Mg1 N4 Ti3 (Cmmm), neutral titanium vacancy defect, 4f site (0.25, 0.25, 0.5), under Ti-rich conditions / DFT-r2SCAN / ΔEf without atomic relaxation: 5.51 eV / net magnetic moment change Δμ: 0.0 Bohr magnetons
As1 Ru1 Sb1 (Pmn2₁), (100) surface plane, top layer a half layer of As1 Ru1 Sb1, then As1 Ru1 Sb1, from the bulk band edges / DFT-r2SCAN / EA: 4.4 eV
Y3CuGeSe7 (P63), Mg on Y's site / r²SCAN with HSE06 band edges (remark: further charges may be stable) / unpaired electron count at charge 0: 1 / unpaired electron count at charge -1: 0.00
BiS₂ (bismuth disulfide) (C2/m), (110) surface plane, top layer Bi, then S / r²SCAN+rVV10 / half the trace of the surface stress tensor (tensile positive): 0.1 N/m
BeAl2SiN4 (I-42m), (110) surface, ending in BeSiN2 over Al2N2, from the bulk band edges / DFT-HSE06 / EA: 3.1 eV
α-PbO2-type zinc fluoride, (011) surface plane, top layer F, then Zn / DFT-r2SCAN / surface energy γ: 0.7 J/m2
Al1 O6 Te1 Y1 (P3̄1c), excess electron self-trapped as a small polaron / DFT-r2SCAN / trapping energy: 1.05 eV / level position below the CBM: 2.61 eV / lattice distortion energy: 1.56 eV / barrier height for site-to-site hopping: 0.62 eV
Cd2 Mg1 Te3 (Cc), aluminum incorporated on the magnesium sublattice, at the allowed chemical potentials that minimize its formation energy / r²SCAN+rVV10 with HSE06 band edges / midgap formation energy: -0.06 eV